According to scalar-relativistic r2SCAN, an isolated pair of neutral Mg and Sc atoms (lowest electronic state found, relative to the separate atoms) (remark: not checked against measurements) has a V(r = 0.45 Å) of 813.8 eV, a V(r = 0.5 Å) of 596.7 eV, a V(r = 0.6 Å) of 343.8 eV, a V(r = 0.7 Å) of 216.5 eV, a V(r = 0.8 Å) of 146.6 eV and a V(r = 0.9 Å) of 102.7 eV. According to r2SCAN+rVV10//rev-vdW-DF2, the reaction Ru(PhEt)(chd)* → Ru(chd)* + PhEt* on Ru(0001) precovered with 7.5 NH per nm² (1.59 nm² cell, PhEt: ethylbenzene, chd: 1,3-cyclohexadiene) (remark: the same calculation in rev-vdW-DF2 missed its lab check on clean surfaces' barriers; DFT didn't follow the whole path) has a forward barrier E$_{a}$,fwd, referenced to the adsorbed reactant of 1.43 eV and an E$_{TS}$ relative to the gas-phase reactant of 0.21 eV. At the r²SCAN level, an extra Rh atom in amorphous Ti42C17N41 (relaxed from the largest voids, mean over sites) (remark: not checked against measurements; a learned potential made the glass) shows an E$_{sol}$ vs. bulk Rh of 0.24 eV. According to ωB97M-V//ωB97X-D3(BJ), the gas-phase dissociation AcOMe⁻ (in loosely held pieces) → CH3C(O)OCH2 + H⁻ (parent molecule: methyl acetate) (remark: not checked against measurements; a structure keeps a stray imaginary mode; the ion is at best metastable) has a 0 K dissociation energy of 3.04 eV. According to r²SCAN, an O atom (bonded to 2 In, 1 Ga and 1 Zn; 2.79 Å from the defect) at an O vacancy holding one H (charge +1; as H on metal; the missing O was bonded to 2 In, 1 Ga and 1 Zn; nearest metals Ga at 2.0 Å, In at 2.0 Å, In at 2.5 Å, Zn at 2.8 Å and Zn at 3.5 Å) in low-density a-InGaZnO$_{4}$ (ρ = 4.75 g/cm³) (remark: not checked against measurements; a learned potential made the glass; without the cell's charged background, about 0.2 eV higher per unit of positive charge; with the core hole its sign may differ) has a ΔE$_{B}$(O 1s, initial state) with respect to the pristine-film O average of 0.71 eV and an initial-state O 1s core-level binding energy shift relative to the same atom in the defect-free structure of 0.07 eV. At the HISS level, the point defect Mn$_{Ga}$ in wurtzite gallium(III) nitride [P6$_{3}$mc, hexagonal] (spin state with total moment 2 μB for defect charge +2 and 3 μB for defect charge +1) (remark: such values missed their lab check) shows an emission FWHM at 0 K for electron capture in charge state +2 of 0.56 eV. According to ωB97M-V//ωB97X-D3(BJ), gas-phase fragmentation of the SiCl(NH$_{2}$)⁻ anion to SiCl⁻ and neutral NH$_{2}$ (remark: not checked against measurements) has a 0 K dissociation energy of 3.53 eV. At the ωB97M-V//ωB97X-D3(BJ) level, the gas-phase ion-pair formation e⁻ + CF3CF2CH3 → CH3CF2CF2⁺ + F⁻ + e⁻ (parent molecule: 1,1,1,2,2-pentafluoropropane) (remark: not checked against measurements) shows a minimum energy thermochemically required for the reaction at 0 K of 10.53 eV. According to HSE06 on r2SCAN+rVV10 geometries, Mg-doped monoclinic HfO$_{2}$ (P21/c) with Mg on 3.12% of cation sites and charge-compensating vacancies on 1.56% of O sites (epitaxial constraint: polar phase (111), biaxial strain 0%, orientation of lowest energy for this phase, 1 SQS, Hf$_{31}$MgO$_{63}$) (remark: not checked against measurements; the monoclinic phase is strongly distorted) has an energy relative to the polar o-phase (Pca2_1) film of 9.7 meV per formula unit. According to optB86b-vdW on r2SCAN geometries, the point defect Zn$_{Al}$ in ruthenium aluminide [Pm-3m, cubic] (remark: not checked against measurements) has an E$_{sol}$(Zn), μ_Zn = E$_{bulk}$(Zn), μ_Al = E$_{bulk}$(Al) of 1.63 eV. At the DD-PBE0 on HSE06 geometries level, the (Al$_{Si}$–V$_{C}$) defect complex in 4H-silicon carbide (4H polytype, charge -2, spin 1/2, on the hexagonal site of Si and the quasi-cubic site of C, about Cs symmetry, nucleus: C with 4 Si at 1.85 to 1.90 Å, 1.9 Å from the atom with the most spin, mean of 2 alike) shows a ¹³C Fermi contact term a of 5.73 MHz, a b(¹³C) (where A∥ = a + 2b) of 1.66 MHz and a Voronoi spin population of the atom of 0.016 electrons. At the LC-ωPBE-D3(BJ)/SMD//B3LYP-D4 level, the aqueous-phase reaction between H$_{3}$PO$_{4}$ and GeF(OH)$_{3}$ giving P(O)(OH)$_{2}$(OGe(OH)$_{3}$) and HF (solutes in molecular (undissociated) form, 1 M in pure water, implicit solvation only) (remark: checked against only a few measurements; the continuum hydrates HF too weakly) shows a Gibbs free energy of reaction at 25 °C of 26.9 kJ mol⁻¹.